With r²SCAN+rVV10, we obtain for BaTiS₄ in C2/c an electron effective mass at 10° from the c axis of 1.8 m_e, a me* (10° from a*) of 4.9 m_e and an electron effective mass along b of 6.5 m_e.
With r²SCAN, we obtain for CsPaTeO₆ in Imma an electron effective mass along [100] of 1.6 m_e, an electron effective mass along b of 2.1 m_e and an electron effective mass me* along the c direction of 2.4 m_e.
With r²SCAN+rVV10, we obtain for K₂Cr₂UTe₆ in C2/m an electron effective mass along [100] of 0.70 m_e, an electron effective mass along b of 0.92 m_e and an out-of-plane (⊥ ab) electron effective mass m* of 12 m_e.
With r²SCAN+U, we obtain for Ba₃GdFe₂O₉ in P3m1 an electron effective mass in the ab plane of 2.5 m_e and an electron effective mass me* along the c direction of 12 m_e.
Calculations on Ag₄SCl₂ in P2₁/m with r²SCAN+rVV10 yield an electron effective mass along [100] of 0.31 m_e, an electron effective mass along b of 0.47 m_e and an out-of-plane (⊥ ab) electron effective mass m* of 0.86 m_e.
Calculations on Ra3ZnGe2O8 in P-3m1 with r²SCAN yield an electron effective mass in the ab plane of 0.32 m_e and an electron effective mass me* along the c direction of 0.35 m_e.